## LaIn3 (Pm-3m)
PBE+D3 results
atomic volume: 26.8 Å³/atom

## HgSiSb2 (R3m)
SCAN results
DOS near EF (about ±0.2 eV): 0.226 states/eV per atom
average electron speed at the Fermi level: 10.24 10⁵ m/s

## MoSeTe (P-6m2)
rev-vdW-DF2 results
remark: without LO-TO splitting
highest phonon wavenumber at q = 0 (without LO–TO splitting): 330 cm-1

## Zn2SSe (P3m1)
PET-OMat-S (machine-learned potential) results
formation enthalpy: -0.75 eV/atom

## Fe3In (Pm-3m)
PBEsol results
remark: without LO-TO splitting
highest phonon wavenumber at q = 0 (without LO–TO splitting): 273 cm-1

## MnCo (P-6m2), -1.5% uniaxial strain along [0001]
PBEsol results
atomic volume: 9.9 Å³/atom

## SnSiO4 (P2), -4.5% uniaxial strain along [010]
PBEsol results
computed Eg^dir: 2.105 eV

## PbCl2 (P42/mnm)
PBEsol results
harmonic mean of the directional hole effective masses: 1.205 mₑ